Computed values

* trigonal barium lead chloride (BaPb₂Cl₆) (P3, no. 143): G0W0@r2SCAN (with r2SCAN's spin-orbit coupling added) calculated least direct gap by G0W0 with spin-orbit coupling 5.02 eV, calculated excess of the least direct gap over the band gap by G0W0 with spin-orbit coupling 0.00 eV
* monoclinic thallium tin sulfide (Tl₂SnS₃) (P2₁/m, no. 11): G0W0@r2SCAN (with r2SCAN's spin-orbit coupling added) calculated least direct gap by G0W0 with spin-orbit coupling 1.35 eV, calculated excess of the least direct gap over the band gap by G0W0 with spin-orbit coupling 0.06 eV
* antifluorite lithium telluride (Fm3̄m, no. 225): G0W0@r2SCAN (with r2SCAN's spin-orbit coupling added) calculated least direct gap by G0W0 with spin-orbit coupling 4.69 eV, calculated excess of the least direct gap over the band gap by G0W0 with spin-orbit coupling 0.77 eV
* monoclinic Li₂In₂GeSe₆ (Cc, no. 9): G0W0@r2SCAN (with r2SCAN's spin-orbit coupling added) calculated least direct gap by G0W0 with spin-orbit coupling 2.66 eV, calculated excess of the least direct gap over the band gap by G0W0 with spin-orbit coupling 0.00 eV